DFT results

Within r²SCAN, NaLaHgSe3 in #160 is found to have an electronic permittivity by r2SCAN of 6.89.
CaCd2As2 in #164 was studied in r²SCAN, where its electronic permittivity by r2SCAN equals 11.63.
CsAg2PS4 in #15 was studied in r²SCAN, where its electronic permittivity by r2SCAN equals 5.04.
In experiments on CaTiO3 (Pnma), the electronic permittivity is 6 (from n squared). Within r²SCAN, CaTiO3 in #161 is found to have an electronic permittivity by r2SCAN of 5.22.
Within r²SCAN, In2Al2Si3O10 in Fdd2 is found to have an electronic permittivity by r2SCAN of 2.95.
Ba8HfSn7O24 in #221 was studied in r²SCAN, where its electronic permittivity by r2SCAN equals 4.29.
La2MgZrO6 in #14 was studied in r²SCAN, where its electronic permittivity by r2SCAN equals 4.46.
Within r²SCAN, PbBrCl3 in #12 is found to have an electronic permittivity by r2SCAN of 4.43.
Within r²SCAN, Rb2Li2HfSe4 in #21 is found to have an electronic permittivity by r2SCAN of 3.69.
K2CuP in #63 was studied in r²SCAN, where its electronic permittivity by r2SCAN equals 5.79.
sulvanite Cu3NbSe4 in #215 was studied in r²SCAN, where its electronic permittivity by r2SCAN equals 7.19.
Within r²SCAN, Zr2N2ICl in #160 is found to have an electronic permittivity by r2SCAN of 6.01.